First-principles data

PW6B95-D3(BJ)//ωB97X-D3(BJ) run on reaction Zn(C₂H₅)₂(g) + Si₂Cl₆(g) → Zn(SiCl₃)(C₂H₅)(g) + SiCl₃CH₂CH₃(g) (remark: not checked against measurements) finished: molar reaction enthalpy ΔrH at T = 298 K = -79.3 kJ/mol
PBEsol run on amorphous InGaZnO4 with 6.9 OH per nm², band of the O-H stretch of weakly hydrogen-bonded OH bonded to In and Zn (one mode per cell) at the reacting site after the step O-H* + O-SiH2(NHtBu)* → (O)2SiH2* + tBuNH2 (earlier: SiH2(NHtBu)2 binds at O-H and loses NHtBu as tBuNH2), 1.2 nm² cell (remark: one small patch, and a learned potential made the glass; the product may have lower forms) finished: d_avg of the bonds involved in the stretching mode = 0.983 Å
ωB97X-D3(BJ) run on product complex of the gas-phase ligand exchange TiH(N(CH3)2)2Cl + SiH4 → TiH2(N(CH3)2)2 + SiH3Cl, S = 0 finished: entropy relative to the separated reactants at 298 K and 1 bar = -152.0 J/(mol K), Ti–Si bond length (additional bond between the reactants) = 2.73 Å, Mayer bond order for the additional inter-reactant Ti-Si bond = 0.44, Ti–H bond length (additional bond between the reactants) = 1.86 Å, Mayer bond order for the additional inter-reactant Ti-H bond = 0.32, Hirshfeld partial charge summed over the first reactant's atoms = 0.00 e
r²SCAN+rVV10 run on PtSSe (Se-Pt-S from the bottom) on PtSe₂ bilayer with the top layer displaced halfway from the AbC AcB toward the AbC BaC stacking, sites labeled bottom to top, uppercase for anions and lowercase for cations, strained to the same lattice parameter (remark: not checked against measurements) finished: total energy minus that of the AbC AcB-stacked structure = 22.02 meV per unit cell, distance from the top atomic plane of the lower layer to the bottom atomic plane of the upper layer = 3.183 Å, electrostatic potential difference (vacuum above minus vacuum below) = -709.9 mV
ωB97X-D3(BJ) run on the gas-phase protolysis SiCl(OH)3 + H2O → Si(OH)4 + HCl finished: ΔSr(T = 298 K, P = 1 bar) = -15.8 J/(mol K), zero-point energy correction to the reaction enthalpy = -3.7 kJ/mol
transition-state theory on PBEsol with r²SCAN+rVV10's prefactor run on a single Al adatom at a close-packed step of Au(100) (remark: the same calculation in r2SCAN+rVV10 missed its lab check on barriers) finished: k_terrace per path for hopping (T = 25 °C) = 7.5e-05 s⁻¹, k_terrace per path for hopping (T = 100 °C) = 0.20 s⁻¹, k_terrace per path for hopping (T = 250 °C) = 1500 s⁻¹, k_terrace per path for hopping (T = 400 °C) = 220000 s⁻¹
PBEsol run on substitutional Ni on Si sites at the (112)[11̄0] symmetric tilt grain boundary of C11b-MoSi₂, one solute per 0.82 nm² of boundary area (remark: not checked against measurements) finished: Rice-Wang change in work of separation per solute atom, solute at its most stable site on either fracture surface (negative if embrittling) = 0.32 eV
r²SCAN-D4//ωB97X-D3(BJ) run on gas-phase reaction Mo(OH)₂F₄ + H₂O → Mo(OH)₃F₃ + HF (remark: the same calculation in ωB97M-V missed its lab check on transition metals' reaction enthalpies) finished: molar reaction enthalpy ΔrH at T = 298 K = 21.5 kJ/mol
RPBE//rev-vdW-DF2 run on Cp adsorbed on Al/Cu-terminated θ-CuAl2(101) (remark: the same calculation in rev-vdW-DF2 missed its lab check) finished: E_f (vs. CH₄(g), H₂(g)) = 6.59 eV
HSE06 run on corundum (Al₂O₃), Ca_Al-V_O complex, charge 0, spin 1/2, about C1 symmetry, nucleus: O with 4 Al at 1.85 to 1.98 Å, 1.96 Å from the atom with the most spin finished: p-orbital spin population in the atom's PAW sphere = 0.031 electrons
PBEsol on HSE06 geometries run on HfSiO₄ in I4₁/amd, P_Si-Y_Hf complex, charge +1, spin 1/2, about Cs symmetry, nucleus: O with 1 Si at 1.60 Å and 2 Hf at 2.13 to 2.29 Å, 2.67 Å from the atom with the most spin, mean of 2 alike (remark: the sign means little, as η is near 1) finished: nuclear quadrupole coupling constant of ¹⁷O = 1.79 MHz
r²SCAN-D4//rev-vdW-DF2 run on solid Cr(C8H13O3)3 (C8H13O3 has SMILES CC([O-])=CC(=O)OC(C)(C)C), molecular crystal, space group P21/c, 4 formula units per primitive cell, hypothetical packing copied from the Fe analogue (remark: the same calculation in rev-vdW-DF2 missed its lab check on differences between like compounds) finished: electronic sublimation energy (no vibrational corrections) = 144.6 kJ/mol, estimated sublimation enthalpy ΔH_sub at 298 K (static ΔE_sub − 2RT) = 139.7 kJ/mol, D4 vdW part of the vibrationless sublimation energy = 105.9 kJ/mol
PW6B95-D3(BJ)//ωB97X-D3(BJ) run on gas-phase adduct of Al(C₂H₅)₃ with PH₃ preceding protonolysis to Al(C₂H₅)₂(PH₂) and C₂H₆, S = 0 (remark: not checked against measurements) finished: relative enthalpy ΔH at 298 K (isolated reactants taken as zero) = -47.3 kJ/mol
r²SCAN+rVV10//rev-vdW-DF2 run on SiH(CH₃)₃* → SiH(CH₃)₂* + CH₃* on ruthenium(0001) with a preadsorbed acac layer of 2.5 acac per nm², 1.59 nm² cell, acac: acetylacetonate (remark: the same calculation in rev-vdW-DF2 missed its lab check on clean surfaces' barriers; the saddle has no imaginary mode on a rigid slab; DFT didn't follow the whole path; an earlier saddle may be higher; the clean surface's cell may differ in width) finished: ΔETS relative to the clean surface (gas-phase reference for both) = 0.06 eV
binary-encounter-Bethe (BEB) theory on G0W0 levels//ωB97X-D3(BJ) run on gaseous Me2S2, name: dimethyl disulfide (remark: this method missed its lab check) finished: peak electron-impact total ionization cross section (TICS) = 14.4 Å²
HSE06 on r²SCAN geometries run on amorphous gallium zinc oxide with an atomic Ga:Zn ratio of 1:1, Ga atom (bonded to 4 O; 3.06 Å from the defect) at an O vacancy (charge +2; the missing O was bonded to 1 Ga and 2 Zn; nearest metals Zn at 2.5 Å, Zn at 2.5 Å, Ga at 2.8 Å, Ga at 3.1 Å and Ga at 3.4 Å) (remark: such values missed their lab check; a learned potential made the glass; includes a lasting rearrangement of the glass) finished: ⁷¹Ga quadrupolar coupling constant C_Q = -19.4 MHz
PBE0-D3(BJ)//ωB97X-D3(BJ) run on gas-phase dissociative electron attachment e⁻ + BMe2(hfac) → BMe2 + hfac⁻, hfac: hexafluoroacetylacetonato (remark: not checked against measurements) finished: Eth (thermochemical, 0 K) = 1.53 eV
r²SCAN run on amorphous mixed oxide of indium, gallium and zinc in the atomic proportions 1:1:4, O atom (bonded to 1 In and 3 Zn; 3.13 Å from the defect) at an O vacancy with one H 4.2 Å away (charge -1; as H on metal; the missing O was bonded to 1 In and 3 Zn; the metals nearest to the vacant site are Ga at 1.5 Å, In at 1.8 Å, Zn at 2.5 Å, Zn at 2.6 Å and Zn at 3.3 Å) (remark: such values missed their lab check; a learned potential made the glass; metals trap two of the electrons, and in HSE06 such forms are almost never as stable as charge +1) finished: ¹⁷O quadrupole coupling constant (C_Q) = 2.65 MHz, electric field gradient asymmetry parameter = 0.57
HSE06 on r²SCAN geometries run on amorphous mixed oxide of indium, gallium and zinc in the atomic proportions 3:2:1, In atom (with a share of the trapped electrons; neighbours O at 2.12, 2.12, 2.17 and 2.45 Å; nearest metal In at 2.90 Å; 1.69 Å from the defect) at an O vacancy with one H 2.8 Å away (charge -1; as H on metal; the missing O was bonded to 4 In; the metals nearest to the vacant site are In at 1.7 Å, In at 2.0 Å, In at 2.2 Å, In at 2.4 Å and Ga at 3.4 Å) (remark: such values missed their lab check, which had only other elements; a learned potential made the glass; it may ionize in a larger cell; metals trap two of the electrons, and in HSE06 such forms are almost never as stable as charge +1) finished: ¹¹⁵In quadrupole coupling C_Q (eQV_zz/h) = -158 MHz, electric field gradient asymmetry parameter = 0.44
r²SCAN with semicore states run on amorphous indium zinc oxide with an atomic In:Zn ratio of 2:1, O atom (bonded to 2 In and 2 Zn at 1.90 to 2.34 Å), pristine, quenched model 7 (remark: such values missed their lab check; a learned potential made the glass) finished: ¹⁷O quadrupole coupling constant (C_Q) = -1.72 MHz
rev-vdW-DF2 run on CHCHCCHCHCHCCO on Rh(100) (remark: this method missed its lab check) finished: ΔEf (vs. CH₄(g), H₂O(g), H₂(g)) = 6.98 eV
optB88-vdW//rev-vdW-DF2 run on Cl loss from SiCl₄* to give SiCl₃* and Cl* on the Si-terminated (112) facet of tetragonal-phase WSi₂ already carrying 7.2 N adatoms per nm², simulation cell of 1.24 nm² in the surface plane (remark: the same calculation in rev-vdW-DF2 missed its lab check on clean surfaces' barriers; the barrier may be too high, as the path starts above the reactants' lowest state; the saddle has no imaginary mode on a rigid slab; the surface itself rearranges; the layer rearranges into a higher form than its reference, and a lower one may exist; the clean surface's value is doubtful) finished: ΔETS relative to the clean surface (gas-phase reference for both) = 0.70 eV
HSE06 on r²SCAN geometries run on an extra Ni atom in hydrogenated amorphous silicon carbonitride (SiCN:H) with 21% H, Fermi level at mid-gap (remark: not checked against measurements; the glass is a bond-switching model; the guest binds to a flaw of the glass in some cells) finished: energetically favored charge state = 0.00 e
r²SCAN+rVV10 run on (101) face of α-cristobalite (SiO₂) bearing 4.9 single silanols (≡Si–OH) per square nanometre, reaction O-H* + Pd(acac)2 → O-Pd(acac)* + Hacac (first ligand exchange), periodic cell with a 1.63 nm² cross section finished: vacuum-referenced highest occupied level of the unreacted slab = -8.31 eV, vacuum-aligned lowest empty level of the slab before the surface reaction = -1.60 eV, transition-state shift in the cell's outward dipole with respect to the surface before the reaction step = 0.52 e Å, q_Hirshfeld(reacting H) at the TS = 0.10 e
r²SCAN+rVV10 on rev-vdW-DF2 geometries run on pristine AlN(101̄0), ordered monolayer of the amine C18H39N (R-NH2 → RNH2*, R = octadecyl), grafting density 2.59 molecules/nm², 2 per simulation cell (remark: not checked against measurements; protons moved, so the layer isn't quite the equation's product) finished: average reaction energy per adsorbate (uncoated surface and gas as reference, negative = favourable) = -4.05 eV
HSE06 ΔSCF on r²SCAN+rVV10 geometries run on bare Si₀.₅Ge₀.₅(100) slab with surface dimers buckled in a p(2 × 2) pattern, surface Si atom (bonded to 3 Ge, and to F of the adsorbate; 0.4 Å below the adsorbate-free surface's top heavy atom) beside reacted F2 (split into 2 × F (on Si)), adsorbed at an areal density of 0.82/nm² (remark: one random arrangement of the alloy; other products may be lower) finished: BE(Si 2p3/2) relative to E_vac of the surface prior to adsorption (single-line experimental calibration) = 105.06 eV, silicon 2p3/2 core-electron binding energy shift (ΔCEBE) from the same level in the substrate = 0.83 eV
HSE06 run on an O vacancy with added S near the interface of amorphous HfO2 on amorphous In2O3, 2.0 Å into the amorphous HfO2 from interface 1 (remark: one site in one model) finished: total spin moment in charge state +6 = 0.00 Bohr magnetons, closest-neighbor bond length of the S atom, to O, charge state +6 = 1.499 Å, IAO partial charge on S (charge state +6) = 1.81 e
RPBE run on interfacial diffusion of Ag at the Cu(111)/Ru(0001) coincidence interface, 13:12 lattice match, 16.1° rotation, strains of -2.7% and -2.7% in Ru (remark: the same calculation in r2SCAN missed its lab check; an idealized interface) finished: activation energy for migration of the Ag–vacancy pair on Cu sites along [1̄01] = 0.72 eV, activation energy for migration of the Ag–vacancy pair on Cu sites along [12̄1] = 0.72 eV
r²SCAN+rVV10 run on OH-covered monoclinic HfO₂(1̄11) (2.3 terminal OH nm⁻², 2.3 bridging OH nm⁻²), band of the skeletal bend at S bonded to C and three O (mixed with the bend of OH bonded to two Hf; the higher in wavenumber of 2 such; 4 modes per cell) at the reacting site after the step OH* + MeSO3H → O3SMe* + H2O, lateral cell size 1.3 nm² (remark: not checked against measurements; the product may have lower forms) finished: infrared intensity per cell for polarization perpendicular to the surface = 53 km/mol
RPBE//rev-vdW-DF2 run on SiH₄/CoSi₂(111) (Si-terminated) with 4.0 Cp/nm² preadsorbed, simulation cell of 1.49 nm² in the surface plane (remark: the same calculation in rev-vdW-DF2 missed its lab check on clean surfaces; the layer has a lower arrangement that the search missed) finished: ΔE_ads (negative for stable adsorption) = 0.17 eV
RPBE run on single In adatom at a close-packed step on the W(110) surface (remark: the same calculation in r2SCAN+rVV10 missed its lab check on metal adatoms) finished: energy change on adsorbing a free atom at the step's foot (negative if bound) = -3.090 eV
r²SCAN+rVV10 run on praseodymium-doped HfO₂ in the polar Pca2_1 phase, Pr on 6.25% of cation sites with compensating V_O on 1.56% of O sites, σ = 0, one Hf₃₀Pr₂O₆₃ SQS supercell, coherent polarization reversal with polar/spacer layer exchange finished: mean anion displacement between the two polarization states, relative to the cations = 0.529 Å, mean effective charge of an anion over its switching displacement = -1.94 e